We ran LAK on InGa4As5 in R3m (remark: doubtful: it includes the strain energy of another functional's geometry) and found that its energy of formation is -0.42 eV/atom. When Y3Sc2InP6 in P3m1 is calculated with WC (remark: doubtful: it includes the strain energy of another functional's geometry), the energy of formation is -1.34 eV/atom. We ran GGA-PBEsol on PbZnZr2O6 in P4/mmm and found that its energy of formation is -2.23 eV/atom. We ran PET-MAD-S 1.6 (machine-learned potential) on TaC in P6_3/mmc and found that its energy of formation is -0.62 eV/atom. In experiments on TaC (NaCl type, Fm-3m), the formation enthalpy is -34.2 kcal/mol, or -0.742 eV/atom (298 K). When V5O12 in C2 is calculated with r²SCAN (remark: doubtful: it includes the strain energy of another functional's geometry), the energy of formation is -2.46 eV/atom. We ran GGA-PBE on MoRe in Cmm2 and found that its energy of formation is 0.12 eV/atom. We ran PBE+U on Ca4GdAu2 in P-1 and found that its energy of formation is -0.52 eV/atom. When Al2AsBi in P3m1 is calculated with PBE+D3, the energy of formation is -0.13 eV/atom. When Zr2NbSnTe8 in P2/m is calculated with MACE-MPA-0 (machine-learned potential) (remark: doubtful: it relaxed to a cell whose proportions differ from the given one's by over 8%), the energy of formation is -0.57 eV/atom. We ran DFT-LDA on Sr2ZrSnO6 in P4/mcc (remark: doubtful: it includes the strain energy of another functional's geometry) and found that its energy of formation is -3.18 eV/atom. When Cu2InAlO4 in P2/m is calculated with GGA-PBE, the energy of formation is -1.50 eV/atom. When AlPb2TaO6 in Pmm2 is calculated with r²SCAN (remark: doubtful: it includes the strain energy of another functional's geometry), the energy of formation is -2.49 eV/atom. We ran GGA-PBE on Ta3VSe10 in Cm and found that its energy of formation is -0.31 eV/atom. When CPb3 in P-4m2 is calculated with r²SCAN (remark: doubtful: it includes the strain energy of another functional's geometry), the energy of formation is 0.83 eV/atom. We ran GGA-PBEsol on TaSnS3Te in P3m1 (remark: doubtful: it includes the strain energy of another functional's geometry) and found that its energy of formation is -0.45 eV/atom. We ran SCAN on LaRu3SiSb in P-6m2 (remark: doubtful: it includes the strain energy of another functional's geometry) and found that its energy of formation is -0.48 eV/atom. When SnZnO2 in P4mm is calculated with SevenNet-0 (machine-learned potential) (remark: doubtful: it includes the strain energy of another functional's geometry), the energy of formation is -1.18 eV/atom. When ZrRuN2 in P-3m1 is calculated with GGA-PBE, the energy of formation is -0.34 eV/atom. When YSi2NbO8 in I-4 is calculated with GGA-PBE (remark: doubtful: it includes the strain energy of another functional's geometry), the energy of formation is -2.80 eV/atom. When Al2PAs in F-43m is calculated with revPBE (remark: doubtful: it includes the strain energy of another functional's geometry), the energy of formation is -0.55 eV/atom. We ran GGA-PBE on SrPbSn2O6 in P4/mmm (remark: doubtful: it includes the strain energy of another functional's geometry) and found that its energy of formation is -1.74 eV/atom. When ZrWSe2Te2 in P3m1 is calculated with PBE+D3(BJ), the energy of formation is -0.56 eV/atom. We ran DFT-LDA on a two-dimensional crystal of GeSb2Se4 and found that its energy of formation is -0.17 eV/atom. When Ru2Ir2Co in R3m is calculated with BLYP (remark: doubtful: it includes the strain energy of another functional's geometry), the energy of formation is 0.13 eV/atom. We ran GGA-PBEsol on PbSrTi2O6 in P4/mmm and found that its energy of formation is -2.84 eV/atom. We ran MACE-MPA-0+D3(BJ) (machine-learned potential) on InAlO3 in R-3 and found that its energy of formation is -2.48 eV/atom. We ran PW91 on Pb2ZrHfO6 in I4mm (remark: doubtful: it includes the strain energy of another functional's geometry) and found that its energy of formation is -2.59 eV/atom. When Sr2NbSnO6 in I4/m is calculated with MACE-MPA-0 (machine-learned potential), the energy of formation is -2.62 eV/atom. When C11b NbSi2 in I4/mmm is calculated with SevenNet-l3i5 (machine-learned potential), the energy of formation is -0.48 eV/atom. In experiments on NbSi2 (P6222), the formation enthalpy is -32.1 kcal/mol (298 K). When FeNiO3 in R-3 is calculated with PBE+rVV10L (remark: doubtful: it includes the strain energy of another functional's geometry), the energy of formation is -1.13 eV/atom. We ran MACE-MPA-0 (machine-learned potential) on Ga3InSb4 in Cm and found that its energy of formation is -0.15 eV/atom. We ran r²SCAN on MgAuF3 in Pm-3m and found that its energy of formation is -2.40 eV/atom.